Compound	Symmetry	System	Functional	Remark	Highest optical phonon frequency at Γ [cm^-1]
V2Pd	P4/nmm	-	DFT (PBEsol)	without LO-TO splitting	329
KSbTe2	P4mm	-	DFT (PBEsol)	without LO-TO splitting	205
TaMo3	Immm	+3% shear strain between [010] and [001]	MACE-MPA-0 (machine-learned potential)	without LO-TO splitting	242
ZrIr2Zn	P4/mmm	-0.75% biaxial strain parallel to (110)	DFT (PBEsol)	without LO-TO splitting	232
Rb3LaBr6	C2/m	lattice fixed to that of Rb3LaCl6	DFT (r2SCAN)	without LO-TO splitting	195
ScAlPAs	R3m	-	DFT (r2SCAN)	without LO-TO splitting	422
In2Ga2N3Sb	R3m	under 8 GPa	DFT (PBEsol)	without LO-TO splitting	665
stibnite Sb2S3	Pnma	+4.5% biaxial strain in the (001) plane	rVV10	without LO-TO splitting	305
Ga4AlAs3N2	C2	-	DFT (PBEsol)	without LO-TO splitting	584
Ge4SSe2Te	P4mm	-	DFT (PBEsol)	without LO-TO splitting	254
KNa2Au3BiSb	R3m	-	SOGGA	without LO-TO splitting	192
LuTaN2O	Ima2	-	DFT (r2SCAN)	without LO-TO splitting	927
BaMgOS	P63mc	lattice fixed to that of BaCdOS	DFT (r2SCAN)	without LO-TO splitting	626
AuCd	Pnma	lattice fixed to that of AuGa	DFT (PBEsol)	without LO-TO splitting	203
TaRu3Ge2	P4/mmm	under uniaxial strain of +1.6% in the [001] direction	DFT (r2SCAN)	without LO-TO splitting	251
Na2InRhCl6	R3	lattice fixed to that of Na2LiRhCl6	DFT (PBEsol)	without LO-TO splitting	258
Zn3Al2S5Se	R3	-0.5% biaxial strain in the (0001) plane	DFT (r2SCAN)	without LO-TO splitting	439
Cu2CdSnSTe3	Cm	-	DFT (r2SCAN)	without LO-TO splitting	288
Y2PdTe	R3m	-	DFT (PBEsol)	without LO-TO splitting	179
Rb2SeO2F4	I4/mmm	-	DFT (r2SCAN)	without LO-TO splitting	880
Ta3Ru	P4/mmm	-	DFT (PBEsol)	without LO-TO splitting	199
Sc2InAl3N6	P-3m1	-	DFT (PBEsol)	without LO-TO splitting	734
Sc2GeS	I-42d	-	PET-MAD-S 1.6 (machine-learned potential)	without LO-TO splitting	281
Ta3Mo2	I4/mmm	-	DFT (PBEsol)	without LO-TO splitting	233